Relaxed structures from a DFT study of an ordered monolayer of the phosphonic acid C18H39O3P (R-PO(OH)2 → RPO3H* + H*, R = octadecyl, H* on a surface anion) on bare α-Al2O3(1-102)

They can include metastable forms, forms that only their symmetry keeps from distorting, and reference structures, such as a clean host or a free molecule. Many lattices were held, and may come from another functional. Learned potentials proposed many of the starting structures, and made any amorphous part.

A slab (12 Al, 18 C, 39 H, 21 O and 1 P atoms), relaxed in rev-vdW-DF2 with the first 10 atoms held:
91
Lattice="4.1846 -2.2544 0 2.4292 4.5089 0 0 0 54" pbc="T T F"
O 1.942 0.214 1
O 2.412 2.869 1
Al 1.066 1.7 1.405
Al 4.136 2.955 1.405
O 3.613 -1.349 1.92
O 4.373 1.151 1.92
Al 2.884 0.315 2.686
Al 6.163 1.457 2.686
O 1.775 1.754 3.135
O 3.791 3.577 3.135
O 3.474 -0.101 4.426
O 5.49 1.717 4.428
Al 5.285 -0.201 4.82
Al 4.413 3.18 4.816
O 1.232 0.346 5.545
O 2.913 2.346 5.544
Al 3.037 0.645 6.256
Al 2.169 4.012 6.259
O 2.839 -1.285 6.597
O 4.85 0.54 6.624
O 2.353 0.891 7.985
O 2.755 3.6 7.963
Al 2.143 -1.014 8.29
Al 1.279 2.362 8.361
O 3.947 -0.72 9.083
O 4.702 1.816 9.093
Al 3.202 0.975 9.792
Al 6.434 2.041 9.857
O 1.677 -0.256 10.116
O 2.165 2.438 10.122
H 1.92 -0.903 10.818
O 3.735 0.723 11.515
O 3.581 -1.823 11.568
H 1.863 2.04 11.653
P 4.072 -0.546 12.298
O 1.438 1.707 12.543
H 2.232 -0.553 13.766
C 3.322 -0.486 13.927
H 3.539 1.657 13.965
H 3.628 -1.388 14.487
C 3.68 0.813 14.662
H 4.751 0.8 14.934
H 1.755 0.975 15.63
H 2.893 3.208 15.731
C 2.824 1.06 15.905
C 3.078 2.44 16.51
H 3.008 0.274 16.664
H 4.149 2.537 16.776
H 4.022 -1.861 17.497
H 5.334 0.384 17.473
C 2.219 2.752 17.735
C 2.458 4.155 18.294
H 2.415 2.002 18.527
H 1.099 -0.239 18.557
H 4.712 2.118 19.25
H 3.408 -0.13 19.26
C 5.781 2.231 19.512
C 3.595 -0.873 20.062
H 4.664 -0.761 20.328
H 5.972 1.487 20.311
H 1.661 -0.648 21.009
H 2.788 1.612 21.021
C 2.73 -0.535 21.275
C 2.971 0.87 21.823
H 2.916 -1.278 22.077
H 4.039 0.982 22.094
H 1.033 1.096 22.761
H 2.157 3.357 22.784
C 2.101 1.208 23.033
C 2.34 2.612 23.584
H 2.282 0.465 23.835
H 3.407 2.725 23.858
H 4.584 0.579 24.52
H 3.276 -1.668 24.563
C 5.651 0.689 24.794
C 5.89 2.09 25.356
H 0.343 -0.054 25.629
H 1.647 2.195 25.591
H 3.952 2.3 26.297
H 2.633 0.054 26.361
C 5.019 2.409 26.571
C 2.828 -0.704 27.145
H 3.897 -0.593 27.409
H 5.202 1.654 27.361
H 3.332 4.009 28.108
H 2.037 1.777 28.19
C 1.971 -0.396 28.373
C 2.229 0.996 28.945
H 2.165 -1.159 29.151
H 3.277 1.104 29.267
H 1.586 1.207 29.815

A slab (12 Al, 18 C, 39 H, 21 O and 1 P atoms), relaxed in rev-vdW-DF2 with the first 10 atoms held:
91
Lattice="4.1846 -2.2544 0 2.4292 4.5089 0 0 0 54" pbc="T T F"
O 1.942 0.214 1
O 2.412 2.869 1
Al 1.066 1.7 1.405
Al 4.136 2.955 1.405
O 3.613 -1.349 1.92
O 4.373 1.151 1.92
Al 2.884 0.315 2.686
Al 6.163 1.457 2.686
O 1.775 1.754 3.135
O 3.791 3.577 3.135
O 3.471 -0.105 4.43
O 5.491 1.721 4.425
Al 5.286 -0.199 4.816
Al 4.411 3.178 4.82
O 1.23 0.345 5.548
O 2.912 2.348 5.539
Al 3.031 0.64 6.259
Al 2.17 4.018 6.257
O 2.836 -1.29 6.625
O 4.851 0.543 6.598
O 2.384 0.92 7.963
O 2.751 3.57 7.98
Al 1.279 2.361 8.289
Al 2.146 -1.026 8.364
O 4 -0.728 9.058
O 4.729 1.757 9.135
Al 3.211 0.857 9.829
Al 2.379 4.335 9.799
O 1.736 -0.254 10.059
O 2.2 2.408 10.185
H 1.505 2.323 10.882
O 3.899 0.514 11.564
O 6.194 2.477 11.579
H 1.374 -0.59 11.952
P 3.464 -0.743 12.351
O 1.94 -0.689 12.771
H 1.183 1.496 13.762
C 4.28 -0.789 13.95
H 2.24 3.838 14.059
H 4.01 0.135 14.493
C 3.903 -2.056 14.732
H 5.27 2.507 15.032
H 1.662 0.026 15.66
H 2.944 2.315 15.793
C 0.598 -0.047 15.958
C 2.77 3.085 16.571
H 0.435 0.744 16.715
H 1.7 2.996 16.844
H 3.585 0.624 17.54
H 4.703 2.887 17.525
C 3.634 2.771 17.791
C 3.397 1.365 18.343
H 2.329 1.25 18.611
H 3.442 3.517 18.586
H 4.219 -1.118 19.289
H 5.333 1.149 19.289
C 4.265 1.029 19.555
C 4.031 -0.381 20.096
H 2.964 -0.5 20.365
H 4.073 1.766 20.36
H 1.785 1.654 21.034
H 3.101 3.897 21.046
C 4.903 -0.719 21.304
C 0.485 0.128 21.85
H 4.716 0.021 22.108
H 6.032 2.265 22.122
H 2.425 -0.087 22.787
H 3.742 2.155 22.813
C 1.358 -0.204 23.059
C 3.555 2.899 23.612
H 1.172 0.539 23.86
H 2.489 2.783 23.885
H 5.497 2.69 24.548
H 4.389 0.422 24.592
C 4.43 2.574 24.822
C 4.198 1.173 25.385
H 4.245 3.322 25.618
H 3.131 1.057 25.655
H 1.95 3.225 26.331
H 0.849 0.958 26.399
C 5.067 0.858 26.602
C 4.831 -0.536 27.179
H 3.761 -0.65 27.438
H 4.879 1.614 27.389
H 1.434 -0.757 28.242
H 2.568 1.521 28.151
C 1.499 1.418 28.413
C 1.241 0.028 28.993
H 1.301 2.185 29.185
H 0.192 -0.078 29.313
H 1.882 -0.176 29.865

A slab (12 Al, 18 C, 39 H, 21 O and 1 P atoms), relaxed in rev-vdW-DF2 with the first 10 atoms held:
91
Lattice="4.1846 -2.2544 0 2.4292 4.5089 0 0 0 54" pbc="T T F"
O 1.942 0.214 1
O 2.412 2.869 1
Al 1.066 1.7 1.405
Al 4.136 2.955 1.405
O 3.613 -1.349 1.92
O 4.373 1.151 1.92
Al 2.884 0.315 2.686
Al 6.163 1.457 2.686
O 1.775 1.754 3.135
O 3.791 3.577 3.135
O 3.474 -0.101 4.426
O 5.49 1.717 4.428
Al 5.285 -0.201 4.819
Al 4.412 3.18 4.816
O 1.232 0.346 5.545
O 2.913 2.346 5.543
Al 3.037 0.645 6.256
Al 2.168 4.012 6.259
O 2.838 -1.285 6.596
O 4.85 0.54 6.623
O 2.352 0.891 7.984
O 2.755 3.601 7.962
Al 2.142 -1.013 8.289
Al 1.279 2.362 8.359
O 3.947 -0.719 9.083
O 4.702 1.816 9.089
Al 3.203 0.977 9.792
Al 6.432 2.039 9.853
O 1.675 -0.253 10.116
O 2.165 2.438 10.121
H 1.919 -0.903 10.816
O 3.742 0.726 11.517
O 3.56 -1.821 11.561
H 1.864 2.024 11.653
P 4.066 -0.551 12.292
O 1.433 1.68 12.533
H 2.256 -0.359 13.792
C 3.34 -0.5 13.932
H 4.689 1.192 14.177
H 3.487 -1.495 14.384
C 3.984 0.611 14.795
H 3.213 1.328 15.121
H 1.124 1.409 15.689
H 2.272 3.594 15.873
C 4.738 0.048 16.005
C 5.705 1.049 16.634
H 4.015 -0.31 16.764
H 5.166 1.98 16.898
H 1.588 -0.522 17.617
H 2.742 1.808 17.61
C 2.25 2.767 17.865
C 3.292 3.739 18.418
H 0.372 0.187 18.682
H 1.514 2.523 18.657
H 3.385 -0.087 19.369
H 4.535 2.244 19.372
C 4.046 3.203 19.634
C 2.665 -0.333 20.175
H 2.177 0.624 20.441
H 3.323 2.959 20.438
H 3.913 -1.828 21.121
H 5.194 0.348 21.121
C 3.426 -0.87 21.387
C 4.475 0.101 21.927
H 2.706 -1.116 22.193
H 3.987 1.058 22.195
H 1.539 0.859 22.871
H 2.821 3.034 22.88
C 1.051 1.816 23.138
C 2.097 2.787 23.682
H 4.514 -0.686 23.942
H 5.793 1.49 23.948
H 3.344 1.292 24.631
H 2.196 -1.041 24.656
C 2.852 2.248 24.897
C 3.893 3.219 25.451
H 0.972 -0.333 25.712
H 2.127 1.996 25.696
H 5.129 1.723 26.409
H 3.983 -0.614 26.459
C 4.634 2.678 26.673
C 3.24 -0.862 27.243
H 2.746 0.094 27.499
H 3.9 2.424 27.462
H 0.281 -0.099 28.216
H 1.558 2.103 28.295
C 3.964 -1.403 28.476
C 4.984 -0.421 29.049
H 3.217 -1.657 29.252
H 4.496 0.514 29.37
H 1.327 1.413 29.92

A slab (36 Al, 36 C, 78 H, 60 O and 2 P atoms), relaxed in rev-vdW-DF2 with the first 30 atoms held:
212
Lattice="-5.94 9.0178 0 -6.6137 -2.2544 0 0 0 54" pbc="T T F"
O -4.201 0.615 1
O -2.243 2.468 1
O -8.386 2.869 1
O -6.427 4.723 1
O -10.612 6.977 1
O -5.957 7.378 1
Al -5.548 -0.554 1.405
Al -2.478 0.701 1.405
Al -6.662 2.955 1.405
Al -3.119 3.955 1.405
Al -10.847 5.209 1.405
Al -7.303 6.209 1.405
O -7.185 -1.349 1.92
O -6.425 1.151 1.92
O -4.756 3.16 1.92
O -8.941 5.415 1.92
O -3.996 5.66 1.92
O -8.181 7.914 1.92
Al -7.914 0.315 2.686
Al -4.635 1.457 2.686
Al -8.82 3.712 2.686
Al -5.485 4.824 2.686
Al -9.669 7.078 2.686
Al -6.391 8.221 2.686
O -4.839 -0.501 3.135
O -2.823 1.323 3.135
O -9.023 1.754 3.135
O -7.008 3.577 3.135
O -11.192 5.831 3.135
O -6.594 6.263 3.135
O -7.328 -0.104 4.433
O -5.307 1.717 4.427
O -9.495 3.977 4.43
O -4.889 4.405 4.427
O -9.085 6.662 4.428
O -7.066 8.486 4.425
Al -5.513 -0.189 4.817
Al -2.201 0.926 4.82
Al -6.387 3.169 4.818
Al -3.076 4.296 4.823
Al -10.575 5.445 4.819
Al -7.272 6.569 4.814
O -7.886 2.336 5.54
O -7.138 4.854 5.525
O -5.458 6.867 5.532
O -11.326 7.117 5.539
O -3.7 0.102 5.552
O -2.951 2.593 5.56
Al -8.649 4.031 6.221
Al -5.326 5.156 6.222
Al -7.766 0.634 6.278
Al -4.429 1.753 6.29
Al -9.533 7.409 6.261
Al -6.191 8.531 6.258
O -5.942 0.542 6.623
O -1.336 0.966 6.632
O -5.522 3.221 6.608
O -3.514 5.044 6.617
O -9.725 5.487 6.631
O -7.713 7.316 6.595
O -8.03 3.598 7.893
O -6.016 5.461 7.901
O -4.243 -1.331 7.956
O -8.44 0.867 8.004
O -3.837 1.341 8.036
O -5.637 8.106 7.988
Al -5.345 0.094 8.335
Al -9.489 2.342 8.343
Al -6.233 3.465 8.305
Al -7.123 6.933 8.292
Al -2.001 1.217 8.37
Al -10.433 5.803 8.384
O -1.901 -0.478 9.146
O -6.073 1.78 9.062
O -4.403 3.814 9.059
O -10.286 4.062 9.122
O -8.553 6.032 9.118
O -6.846 -0.697 9.167
Al -8.387 4.244 9.634
Al -5.227 5.406 9.589
Al -4.346 2.131 9.838
Al -7.602 1.02 9.898
Al -9.333 7.604 9.937
Al -5.973 8.86 9.938
O -6.642 4.318 10.035
O -8.635 2.487 10.06
O -10.81 6.542 10.088
O -4.446 0.156 10.17
O -2.511 2.067 10.226
O -6.145 6.888 10.171
H -5.145 -0.03 10.845
H -6.87 6.718 10.824
H -2.458 1.629 11.138
O -6.791 0.848 11.539
O -4.917 2.575 11.519
O -8.478 7.48 11.56
O -0.571 0.073 11.652
P -1.835 -0.405 12.402
P -5.938 1.82 12.392
O -2.754 0.791 12.645
H -7.325 3.722 12.579
H -8.897 1.848 13.022
H -4.145 0.861 13.182
C -7.034 2.925 13.286
O -5.148 0.991 13.462
H -6.56 6.992 13.613
C -8.274 2.213 13.857
H -9.187 6.73 13.872
C -7.287 7.768 13.919
H -6.436 3.391 14.089
H -9.3 4.086 14.222
H -7.967 1.317 14.429
H -4.438 4.587 14.354
C -8.504 7.151 14.632
H -6.745 8.479 14.566
H -5.278 -1.358 14.743
C -9.09 3.141 14.761
H -3.305 0.131 15.059
C -3.798 4.788 15.236
H -8.171 6.296 15.242
C -3.329 -0.873 15.514
H -8.479 3.42 15.642
C -4.784 -1.282 15.731
H -3.608 3.802 15.705
H -7.529 -0.708 15.8
H -6.534 4.971 15.801
H -4.697 6.686 15.758
H -5.494 0.708 16.156
C -4.541 5.692 16.224
H -10.764 6.724 16.183
H -2.814 -0.772 16.488
C -5.559 -0.301 16.606
C -5.892 5.142 16.686
C -7.027 -0.685 16.788
H -3.175 1.977 17.079
H -3.897 5.87 17.107
H -0.472 0.536 17.186
H -5.749 4.149 17.154
H -8.626 5.423 17.158
H -6.72 7.073 17.202
H -7.804 1.275 17.296
H -5.075 -0.232 17.599
C -7.786 0.252 17.727
C -6.623 6.069 17.663
C -2.599 2.047 18.023
C -8.012 5.568 18.068
H -10.737 5.974 18.333
H -2.567 1.017 18.431
H -5.34 2.352 18.442
H -7.923 4.566 18.532
H -3.404 3.976 18.593
H -6.001 6.214 18.567
H -8.77 7.528 18.588
H -7.229 0.337 18.68
C -3.336 2.951 19.01
C -8.758 6.507 19.019
C -10.198 6.069 19.295
C -4.736 2.451 19.365
H -6.332 8.794 19.463
H -10.196 5.055 19.743
H -5.01 -0.976 19.769
H -4.661 1.428 19.784
H -7.466 2.75 19.79
H -2.736 3.042 19.937
H -5.536 4.377 19.944
H -8.202 6.592 19.973
C -10.97 7.024 20.206
C -5.467 3.351 20.36
C -12.423 6.605 20.437
H -2.644 0.312 20.706
C -6.869 2.859 20.716
H -7.262 -0.452 20.923
H -5.83 7.835 20.861
H -9.592 3.214 21.051
H -6.801 1.842 21.151
H -10.452 7.107 21.182
H -4.863 3.442 21.283
H -7.629 4.804 21.264
C -0.634 0.786 21.364
C -2.068 0.338 21.651
C -7.604 3.781 21.688
C -9.033 3.335 21.999
H -7.996 8.315 22.028
H -4.804 0.713 22.056
H -5.147 5.983 22.239
H -6.699 -1.373 22.321
H -2.822 2.267 22.281
H -9.789 5.31 22.442
H -9.012 2.332 22.469
H -7.029 3.859 22.63
C -2.789 1.228 22.664
C -9.786 4.306 22.909
C -4.21 0.765 22.989
C -4.612 6.136 23.197
H -4.176 -0.27 23.385
H -6.97 1.149 23.428
H -7.374 6.525 23.396
H -5.391 8.121 23.534
H -2.197 1.269 23.599
H -4.97 2.696 23.589
H -4.61 5.151 23.703
H -9.237 4.417 23.864
C -4.927 1.668 23.995
C -5.386 7.143 24.049
C -6.339 1.19 24.33
C -6.822 6.704 24.333
H -6.321 0.176 24.765
H -4.324 1.73 24.92
H -6.844 5.764 24.909
H -7.376 7.463 24.908
H -4.849 7.303 25.002
H -6.834 1.857 25.054

A slab (36 Al, 36 C, 78 H, 60 O and 2 P atoms), relaxed in rev-vdW-DF2 with the first 30 atoms held:
212
Lattice="-5.94 9.0178 0 -6.6137 -2.2544 0 0 0 54" pbc="T T F"
O -4.201 0.615 1
O -2.243 2.468 1
O -8.386 2.869 1
O -6.427 4.723 1
O -10.612 6.977 1
O -5.957 7.378 1
Al -5.548 -0.554 1.405
Al -2.478 0.701 1.405
Al -6.662 2.955 1.405
Al -3.119 3.955 1.405
Al -10.847 5.209 1.405
Al -7.303 6.209 1.405
O -7.185 -1.349 1.92
O -6.425 1.151 1.92
O -4.756 3.16 1.92
O -8.941 5.415 1.92
O -3.996 5.66 1.92
O -8.181 7.914 1.92
Al -7.914 0.315 2.686
Al -4.635 1.457 2.686
Al -8.82 3.712 2.686
Al -5.485 4.824 2.686
Al -9.669 7.078 2.686
Al -6.391 8.221 2.686
O -4.839 -0.501 3.135
O -2.823 1.323 3.135
O -9.023 1.754 3.135
O -7.008 3.577 3.135
O -11.192 5.831 3.135
O -6.594 6.263 3.135
O -7.327 -0.099 4.429
O -5.31 1.721 4.425
O -9.493 3.969 4.431
O -4.896 4.403 4.433
O -9.078 6.658 4.425
O -7.065 8.489 4.427
Al -5.513 -0.195 4.816
Al -2.204 0.936 4.821
Al -6.391 3.172 4.816
Al -3.078 4.31 4.819
Al -10.569 5.432 4.82
Al -7.269 6.558 4.818
O -3.699 0.102 5.537
O -2.956 2.605 5.542
O -7.14 4.846 5.549
O -5.459 6.849 5.53
O -11.32 7.111 5.528
O -7.886 2.353 5.557
Al -5.338 5.143 6.24
Al -9.521 7.415 6.25
Al -6.21 8.54 6.223
Al -7.763 0.638 6.269
Al -4.434 1.758 6.264
Al -8.629 4.015 6.277
O -5.941 0.542 6.608
O -1.35 0.978 6.629
O -5.524 3.217 6.621
O -3.521 5.053 6.628
O -9.711 5.477 6.617
O -7.704 7.305 6.601
O -4.235 -1.325 7.949
O -6.055 5.385 7.947
O -5.594 8.099 7.894
O -8.42 0.927 7.957
O -3.864 1.36 7.989
O -8.041 3.587 8.03
Al -5.319 0.128 8.322
Al -9.508 2.342 8.331
Al -6.217 3.42 8.329
Al -10.392 5.795 8.339
Al -7.13 6.888 8.322
Al -2.047 1.287 8.388
O -6.795 -0.738 9.114
O -1.899 -0.454 9.12
O -6.084 1.772 9.115
O -4.411 3.849 9.139
O -10.261 4.038 9.11
O -8.601 6.053 9.061
Al -5.244 5.527 9.614
Al -5.984 8.741 9.624
Al -8.507 4.379 9.835
Al -7.542 0.828 9.949
Al -4.202 2.105 9.896
Al -9.33 7.647 9.889
O -6.185 6.957 10.047
O -4.42 0.16 10.14
O -2.426 2.047 10.088
O -10.876 6.563 10.085
O -8.586 2.435 10.198
O -6.653 4.316 10.177
H -5.13 0.047 10.832
H -9.052 2.319 11.054
H -6.63 3.844 11.089
O -4.789 2.483 11.546
O -8.994 4.8 11.525
O -6.636 0.716 11.561
O -8.727 7.354 11.6
H -11.164 6.212 11.973
P -6.011 1.944 12.356
P -9.13 6.078 12.365
O -7.011 3.059 12.543
H -6.401 5.361 12.811
O -10.658 6.187 12.831
H -3.525 0.432 12.986
H -3.334 2.078 13.574
H -6.332 6.969 13.56
C -6.681 5.933 13.709
C -3.793 1.105 13.82
C -5.319 1.273 13.892
H -4.236 4.547 13.914
C -8.209 5.905 13.883
H -1.375 -0.123 14.147
H -5.816 0.309 14.1
H -8.517 4.92 14.279
H -10.644 3.897 14.633
H -8.555 6.675 14.594
H -5.596 1.966 14.705
H -1.25 1.495 14.837
C -4.485 5.158 14.806
C -6.002 5.297 14.923
C -1.658 0.483 15.029
C -3.182 0.572 15.112
H -6.441 4.291 15.07
H -8.686 1.467 15.167
H -3.604 -0.427 15.341
H -11.76 5.957 15.33
H -6.247 5.879 15.833
H -8.497 3.078 15.862
H -5.681 -1.449 16.032
H -3.468 1.223 15.961
C -8.978 2.095 16.033
C -3.882 4.519 16.059
H -4.353 3.528 16.221
C -12.048 6.562 16.21
C -1.016 -0.098 16.287
H -6.625 0.649 16.498
H -9.647 5.183 16.524
H -7.378 7.913 16.481
H -4.161 5.128 16.942
H -6.434 2.285 17.142
H -1.301 0.518 17.162
H -9.452 6.81 17.19
C -6.919 1.307 17.337
C -8.436 1.487 17.329
C -9.907 5.819 17.392
H -2.307 2.759 17.503
C -11.425 5.966 17.473
H -7.506 4.438 17.705
H -5.261 7.227 17.668
H -4.575 -0.106 17.772
H -8.735 2.126 18.182
H -11.689 6.593 18.346
H -4.373 1.527 18.415
H -7.31 6.065 18.369
C -4.852 0.548 18.621
C -6.37 0.728 18.642
C -7.766 5.076 18.572
C -9.285 5.228 18.655
H -6.852 -0.251 18.84
H -5.359 3.7 18.915
H -9.741 4.238 18.857
H -2.485 -0.844 19.004
H -6.655 1.383 19.487
H -9.543 5.863 19.525
H -5.174 5.327 19.583
H -2.287 0.786 19.657
C -5.632 4.337 19.779
C -7.152 4.488 19.842
C -2.755 -0.198 19.862
C -4.274 -0.031 19.911
H -7.609 3.498 20.042
H -4.744 -1.014 20.114
H -3.229 2.959 20.163
H -6.301 7.448 20.22
H -7.421 5.124 20.707
H -4.547 0.618 20.764
H -3.058 4.591 20.821
H -0.181 0.062 20.874
C -3.515 3.601 21.018
C -5.037 3.747 21.057
C -6.574 8.089 21.081
C -8.095 8.235 21.141
H -5.494 2.756 21.248
H -8.55 7.245 21.34
H -7.73 -0.031 21.442
H -10.777 4.48 21.439
H -5.322 4.382 21.919
H -2.43 -0.144 22.003
H -7.564 1.608 22.084
H -10.605 6.111 22.097
C -8.026 0.621 22.287
C -2.933 3.023 22.308
C -11.056 5.119 22.299
C -5.963 7.512 22.358
H -3.392 2.033 22.503
H -6.411 6.519 22.56
H -5.611 -0.742 22.733
H -8.616 3.787 22.66
H -3.226 3.665 23.161
H -6.24 8.151 23.218
H -5.446 0.891 23.416
H -8.454 5.404 23.379
C -8.926 4.416 23.511
C -5.933 -0.088 23.561
C -7.454 0.056 23.588
C -10.448 4.542 23.578
H -1.306 1.328 23.79
H -4.283 5.805 23.776
H -7.752 0.712 24.427
H -8.511 3.968 24.428
H -10.731 5.182 24.434
H -5.546 -0.518 24.498

A slab (36 Al, 36 C, 78 H, 60 O and 2 P atoms), relaxed in rev-vdW-DF2 with the first 30 atoms held:
212
Lattice="-5.94 9.0178 0 -6.6137 -2.2544 0 0 0 54" pbc="T T F"
O -4.201 0.615 1
O -2.243 2.468 1
O -8.386 2.869 1
O -6.427 4.723 1
O -10.612 6.977 1
O -5.957 7.378 1
Al -5.548 -0.554 1.405
Al -2.478 0.701 1.405
Al -6.662 2.955 1.405
Al -3.119 3.955 1.405
Al -10.847 5.209 1.405
Al -7.303 6.209 1.405
O -7.185 -1.349 1.92
O -6.425 1.151 1.92
O -4.756 3.16 1.92
O -8.941 5.415 1.92
O -3.996 5.66 1.92
O -8.181 7.914 1.92
Al -7.914 0.315 2.686
Al -4.635 1.457 2.686
Al -8.82 3.712 2.686
Al -5.485 4.824 2.686
Al -9.669 7.078 2.686
Al -6.391 8.221 2.686
O -4.839 -0.501 3.135
O -2.823 1.323 3.135
O -9.023 1.754 3.135
O -7.008 3.577 3.135
O -11.192 5.831 3.135
O -6.594 6.263 3.135
O -7.328 -0.102 4.431
O -5.309 1.718 4.429
O -9.492 3.974 4.43
O -4.891 4.403 4.428
O -9.08 6.664 4.425
O -7.068 8.485 4.429
Al -5.515 -0.192 4.816
Al -2.204 0.934 4.819
Al -6.39 3.174 4.818
Al -3.077 4.309 4.825
Al -10.57 5.436 4.819
Al -7.271 6.554 4.817
O -7.886 2.341 5.545
O -7.137 4.849 5.534
O -5.459 6.853 5.53
O -11.324 7.117 5.529
O -3.701 0.106 5.553
O -2.953 2.6 5.554
Al -5.325 5.146 6.239
Al -6.205 8.525 6.222
Al -7.771 0.645 6.276
Al -4.436 1.763 6.276
Al -8.637 4.022 6.258
Al -9.526 7.411 6.253
O -5.947 0.543 6.623
O -1.341 0.969 6.62
O -5.526 3.221 6.61
O -3.516 5.05 6.631
O -9.72 5.488 6.608
O -7.709 7.306 6.616
O -8.036 3.619 7.941
O -6.051 5.4 7.941
O -5.599 8.116 7.9
O -4.241 -1.326 7.959
O -8.447 0.876 8.001
O -3.847 1.366 8.021
Al -5.35 0.103 8.329
Al -2.014 1.255 8.337
Al -6.262 3.478 8.299
Al -10.383 5.776 8.344
Al -7.145 6.861 8.339
Al -9.47 2.389 8.385
O -1.915 -0.429 9.146
O -6.082 1.801 9.069
O -4.43 3.852 9.107
O -10.29 4.068 9.11
O -8.613 6.034 9.094
O -6.849 -0.717 9.152
Al -5.24 5.525 9.63
Al -5.98 8.734 9.62
Al -4.333 2.141 9.805
Al -7.581 1.031 9.925
Al -8.55 4.299 9.946
Al -9.35 7.632 9.882
O -6.199 6.961 10.045
O -4.443 0.169 10.124
O -8.626 2.467 10.072
O -10.891 6.58 10.104
O -2.478 2.05 10.196
O -6.655 4.329 10.18
H -5.141 0.05 10.823
H -2.388 1.534 11.023
H -6.623 3.873 11.112
O -6.714 0.781 11.548
O -4.764 2.408 11.517
O -8.985 4.883 11.596
O -8.742 7.442 11.608
H -11.165 6.273 11.995
P -6.014 1.972 12.346
P -9.133 6.172 12.399
O -6.908 3.166 12.549
H -6.414 5.486 12.846
O -10.665 6.294 12.858
H -3.486 0.529 13.052
H -3.403 2.195 13.648
H -6.332 7.095 13.591
C -6.688 6.062 13.743
C -3.814 1.194 13.873
C -5.35 1.266 13.883
H -4.221 4.725 13.948
C -8.216 6.046 13.923
H -5.787 0.263 14.03
H -1.381 0.027 14.234
H -8.528 5.074 14.345
H -8.559 6.835 14.614
H -5.703 1.907 14.709
H -10.663 4.06 14.704
C -4.49 5.31 14.85
H -1.292 1.645 14.937
C -6.01 5.425 14.956
C -1.686 0.626 15.116
H -6.434 4.411 15.088
C -3.213 0.686 15.18
H -8.676 1.645 15.217
H -3.619 -0.318 15.411
H -11.782 6.122 15.408
H -8.52 3.248 15.937
H -6.272 5.994 15.87
H -3.525 1.341 16.016
H -5.714 -1.291 16.129
C -8.987 2.255 16.088
C -3.894 4.656 16.098
H -4.353 3.655 16.234
C -12.073 6.715 16.295
C -1.043 0.042 16.373
H -6.63 0.811 16.569
H -9.66 5.349 16.594
H -7.396 8.048 16.558
H -4.193 5.243 16.989
H -6.453 2.448 17.215
H -1.334 0.651 17.251
H -9.48 6.972 17.276
C -6.935 1.468 17.406
C -8.453 1.639 17.383
H -2.319 2.907 17.545
C -9.926 5.976 17.468
C -11.445 6.109 17.55
H -5.273 7.363 17.732
H -7.51 4.615 17.778
H -4.593 0.061 17.86
H -8.764 2.269 18.239
H -11.714 6.723 18.431
H -4.4 1.694 18.505
H -7.333 6.238 18.456
C -7.781 5.243 18.649
C -4.878 0.714 18.706
C -6.397 0.89 18.715
C -9.301 5.379 18.727
H -6.878 -0.089 18.91
H -9.748 4.383 18.919
H -5.365 3.88 18.993
H -2.513 -0.668 19.097
H -6.69 1.546 19.558
H -9.569 6.004 19.601
H -5.193 5.502 19.673
H -2.323 0.958 19.761
C -5.647 4.509 19.86
C -7.167 4.65 19.917
C -2.789 -0.029 19.958
C -4.308 0.134 20
H -7.619 3.656 20.109
H -4.777 -0.85 20.198
H -3.239 3.136 20.248
H -6.336 7.623 20.309
H -7.444 5.279 20.785
H -4.588 0.782 20.852
H -9.691 2.511 20.916
H -0.22 0.232 20.977
C -3.533 3.773 21.106
C -5.054 3.914 21.138
C -2.192 -0.62 21.235
C -6.611 8.256 21.175
H -5.509 2.92 21.32
H -8.585 7.405 21.425
H -7.746 0.142 21.536
H -10.81 4.65 21.519
H -5.346 4.542 22.002
H -2.47 0.011 22.101
H -7.587 1.78 22.182
H -10.645 6.279 22.185
C -8.047 0.792 22.381
C -2.955 3.189 22.395
C -11.09 5.284 22.383
C -5.998 7.669 22.446
H -3.412 2.198 22.583
H -6.442 6.674 22.641
H -8.645 3.96 22.73
H -5.629 -0.568 22.84
H -3.253 3.826 23.25
H -6.275 8.3 23.313
H -5.474 1.069 23.517
H -8.488 5.576 23.453
C -8.954 4.585 23.585
C -5.957 0.088 23.663
C -7.479 0.226 23.683
C -10.476 4.704 23.658
H -1.328 1.496 23.881
H -4.307 5.964 23.852
H -7.783 0.879 24.523
H -8.533 4.136 24.498
H -10.76 5.338 24.518
H -5.573 -0.337 24.604
